Ba2 Cu3 O5 (Cmmm)
functional: Slack's formula on r²SCAN+U's elastic constants
lattice thermal conductivity at 300 K by Slack's formula: 5.23 W/(m K)

Co5 Ru3 (Cmmm)
functional: r2SCAN
largest atomic moment: 2.08 μB
magnetisation: 1.49 T
size of the spin polarisation at Fermi level: 1 %
lead of parallel spins over the best other order: 57 meV per magnetic atom

pyroxene CaMnGe$_2$O$_6$(11-1) surface
functional: r²SCAN+U
surface energy: 0.9 J/m2

La4Cu3O4S4 (I-42m), (116) surface
functional: r2SCAN
surface energy: 0.8 J/m2